We ran r2SCAN+D3(BJ)-ATM+SOC on Ga2TaAsO8 [Cmmm] (-3.6% biaxial strain in the (010) plane, other dimensions held) and found that its energy difference ΔE with respect to the unstrained lattice is 64.36 meV atom⁻¹ and its mean in-plane stress (negative in compression) is -30.96 GPa.